At the DFT-r2SCAN level, chalcopyrite zinc tin antimonide shows an E_form of -0.1 eV atom⁻¹.